DFT results

Q: What does PBEsol give for H diffusion along the Σ9 (221)[1-10] symmetric tilt grain boundary in fcc Ir (remark: the same calculation in r2SCAN missed its lab check)?
A: The H interstitial migration barrier along [1-10] is 0.18 eV and the H interstitial migration barrier along [11-4] is 0.97 eV.